DFT results

compound & space group & case & theory & remark & result \\
\hline
rutile TiO2 & P42/mnm & Pd on Ti's site, charge +1, spin 1/2, about C1 symmetry, nucleus: Ti with 6 O at 1.80 to 2.16 Å, 2.16 Å from the atom with the most spin & r²SCAN on HSE06 geometries & hardly checked against measurements for such a metal; a lower, rearranged state exists; in a test radical the isotropic part was over 25% off the all-electron value & isotropic HFCC of titanium-47 3.09 MHz; ⁴⁷Ti anisotropic hyperfine coupling b (A∥ = a + 2b) -0.17 MHz \\
monoclinic ZrO2 & P21/c & C on O's site next to Ti on Zr's site, charge +1, spin 1/2, on the O site with 3 Zr at a mean 2.09 Å, about C1 symmetry, nucleus: Ti with 1 C at 1.97 Å and 6 O at 1.98 to 2.28 Å, part of the defect, 1.97 Å from the atom with the most spin & DD-PBE0 on HSE06 geometries & transition-metal guests' couplings missed their lab check; this charge is never the stable one; much of the isotropic part may be the PAW potential's error; the orbital term is left out, and may be large & isotropic HFCC of titanium-47 2.73 MHz \\
ferroelectric orthorhombic HfO2 & - & nearest-neighbor Ti_Hf–F_O pair, charge 0, spin 1/2, on the O site with 3 Hf at a mean 2.10 Å, about C1 symmetry, nucleus: Ti with 6 O at 2.04 to 2.39 Å and 1 F at 2.15 Å, part of the defect and with the most spin & HSE06 & transition-metal guests' couplings missed their lab check; much of the isotropic part may be the PAW potential's error; the electron may be partly the host's own; the orbital term is left out, and may be large & isotropic HFCC of titanium-47 46.8 MHz \\
tetragonal SrTiO3 & - & Pd_Ti, charge -2, spin 1, about Ci symmetry, nucleus: Ti with 6 O at 1.80 to 2.02 Å, 3.9 Å from the atom with the most spin, mean of 4 alike & DD-PBE0 on HSE06 geometries & hardly checked against measurements for such a metal; much of the isotropic part may be the PAW potential's error; some of the distortion may be the host's own; the orbital term is left out, and may be large & isotropic HFCC of titanium-47 -3.75 MHz \\
wurtzite AlN & P63mc & nearest-neighbor Ti_Al–Ca_Al pair, charge -1, spin 1/2, about Cs symmetry, nucleus: Ti with 4 N at 1.90 to 2.05 Å, part of the defect and with the most spin & PBEsol on HSE06 geometries & transition-metal guests' couplings missed their lab check; much of the isotropic part may be the PAW potential's error; the orbital term is left out, and may be large & isotropic HFCC of titanium-47 26.8 MHz \\